DFT results

Task: estimate the HSE06 + spin-orbit coupling result for hole-type charge carriers in CdGa4As4S (No. 160).
Answer: Seebeck coefficient S at T = 600 K and doping concentration 1e+18 cm⁻³ 478 μV K⁻¹, Seebeck coefficient S at T = 600 K and doping concentration 1e+19 cm⁻³ 286 μV K⁻¹, Seebeck coefficient S at T = 600 K and doping concentration 1e+20 cm⁻³ 137 μV K⁻¹ and Seebeck coefficient S at T = 600 K and doping concentration 1e+21 cm⁻³ 59 μV K⁻¹

Q: What does HSE06 + spin-orbit coupling give for n-type carriers in KMo3S3 (No. 176)?
A: The Seebeck coefficient S at T = 600 K and doping concentration 1e+18 cm⁻³ is -2 μV K⁻¹, the Seebeck coefficient S at T = 600 K and doping concentration 1e+19 cm⁻³ is -4 μV K⁻¹ and the Seebeck coefficient S at T = 600 K and doping concentration 1e+20 cm⁻³ is -10 μV K⁻¹.